formula, case, theory, remark, result
amorphous In-Ga-Zn oxide (In:Ga:Zn = 4:1:1), "In atom (bonded to 6 O; to 7 O without the defect; 3.49 Å from the defect) at interstitial H (charge -1; as H on metal; nearest metals In at 1.9 Å, In at 2.0 Å, In at 2.7 Å, In at 2.9 Å and In at 3.5 Å)", r²SCAN, "such values missed their lab check, which had only other elements; a learned potential made the glass; usually not the lowest form at this charge", quadrupole coupling C_Q of ¹¹⁵In -236 MHz; field-gradient asymmetry η 0.64
amorphous In-Ga-O with In:Ga = 3:1, "In atom (bonded to 5 O; 3.48 Å from the defect) at interstitial H (charge -1; as H on metal; nearest metals In at 1.8 Å, In at 2.1 Å, In at 2.8 Å, In at 2.9 Å and In at 3.5 Å)", r²SCAN, "such values missed their lab check, which had only other elements; a learned potential made the glass; usually not the lowest form at this charge", quadrupole coupling C_Q of ¹¹⁵In 264 MHz; field-gradient asymmetry η 0.06
amorphous In-Zn-O with In:Zn = 5:1, "In atom (with a share of the trapped electrons; neighbours O at 2.10, 2.15, 2.19, 2.33 and 2.60 Å; nearest metal In at 3.10 Å; 1.85 Å from the defect) at an O vacancy (charge 0; the missing O was bonded to 3 In; nearest metals In at 1.7 Å, In at 1.8 Å, In at 2.1 Å, In at 3.5 Å and In at 3.8 Å)", LAK on r2SCAN geometries, "such values missed their lab check, which had only other elements; a learned potential made the glass; it may ionize in a larger cell", quadrupole coupling C_Q of ¹¹⁵In 236 MHz; field-gradient asymmetry η 0.46
amorphous indium gallium zinc oxide with an atomic ratio of In:Ga:Zn = 3:1:1, "In atom (bonded to 4 O; to 5 O without the defect; 2.31 Å from the defect) at an O vacancy (charge +2; the missing O was bonded to 3 In and 1 Zn; nearest metals Zn at 2.1 Å, In at 2.3 Å, In at 2.4 Å, In at 2.6 Å and Ga at 3.8 Å)", LAK on r2SCAN geometries, "such values missed their lab check, which had only other elements; a learned potential made the glass", quadrupole coupling C_Q of ¹¹⁵In -208 MHz
amorphous In-Ga-O with In:Ga = 1:2, "In atom (bonded to 5 O; 2.97 Å from the defect) at an O vacancy holding two H (charge +2; as one H on metal and a hydroxyl; the missing O was bonded to 2 In and 1 Ga; nearest metals Ga at 1.9 Å, In at 2.3 Å, In at 2.4 Å, In at 3.4 Å and Ga at 3.5 Å)", LAK on r2SCAN geometries, "such values missed their lab check, which had only other elements; a learned potential made the glass; includes a lasting rearrangement of the glass", quadrupole coupling C_Q of ¹¹⁵In 286 MHz
amorphous In-Ga-Zn oxide (In:Ga:Zn = 3:2:1), "In atom (with a share of the trapped electrons; neighbours O at 2.11, 2.18, 2.21 and 2.37 Å; nearest metal In at 2.88 Å; 5.15 Å from the defect) at interstitial H (charge -1; as a hydroxyl; nearest metals Zn at 2.4 Å, Zn at 2.6 Å, Ga at 2.7 Å, In at 2.7 Å and In at 3.0 Å)", LAK on r2SCAN geometries, "such values missed their lab check, which had only other elements; a learned potential made the glass; metals trap two of the electrons, and in HSE06 such forms are almost never as stable as charge +1; includes a lasting rearrangement of the glass", quadrupole coupling C_Q of ¹¹⁵In 374 MHz; field-gradient asymmetry η 0.06
amorphous In-Zn-O with In:Zn = 2:1, "In atom (neighbours O at 2.05, 2.11, 2.12, 2.20 and 2.33 Å; nearest metal Zn at 3.03 Å; 2.74 Å from the defect) at interstitial H (charge +1; as a hydroxyl; nearest metals In at 2.6 Å, In at 2.6 Å, In at 2.7 Å, Zn at 2.8 Å and Zn at 2.9 Å)", HSE06 on r2SCAN geometries, "such values missed their lab check, which had only other elements; a learned potential made the glass", quadrupole coupling C_Q of ¹¹⁵In 298 MHz; field-gradient asymmetry η 0.72
amorphous In-Ga-O with In:Ga = 2:1, "In atom (bonded to 6 O; 3.92 Å from the defect) at an O vacancy holding two H (charge 0; as two H on metals; the missing O was bonded to 1 In and 2 Ga; nearest metals Ga at 2.0 Å, Ga at 2.1 Å, In at 2.4 Å, In at 2.9 Å and Ga at 3.6 Å)", LAK on r2SCAN geometries, "such values missed their lab check, which had only other elements; a learned potential made the glass; the sign means little, as η is near 1", quadrupole coupling C_Q of ¹¹⁵In -130 MHz
amorphous In-Ga-O with In:Ga = 1:1, "In atom (bonded to 5 O; 3.99 Å from the defect) at an O vacancy holding two H (charge +2; as one H on metal and a hydroxyl; the missing O was bonded to 3 Ga; nearest metals Ga at 1.9 Å, Ga at 2.0 Å, Ga at 2.4 Å, In at 3.3 Å and Ga at 3.3 Å)", r²SCAN, "such values missed their lab check, which had only other elements; a learned potential made the glass", quadrupole coupling C_Q of ¹¹⁵In -173 MHz; field-gradient asymmetry η 0.10
amorphous In-Zn oxide (In:Zn = 1:1), "In atom (bonded to 5 O; 3.12 Å from the defect) at interstitial H (charge +1; as a hydroxyl; nearest metals Zn at 2.3 Å, Zn at 2.3 Å, Zn at 2.6 Å, In at 2.6 Å and In at 2.8 Å)", r²SCAN, "such values missed their lab check, which had only other elements; a learned potential made the glass", quadrupole coupling C_Q of ¹¹⁵In 284 MHz; field-gradient asymmetry η 0.43
amorphous In₂O₃ (a-In₂O₃), "In atom (bonded to 6 O at 2.06 to 2.64 Å), defect-free, quenched sample 5", r2SCAN with semicore states, "such values missed their lab check, which had only other elements; a learned potential made the glass", quadrupole coupling C_Q of ¹¹⁵In -363 MHz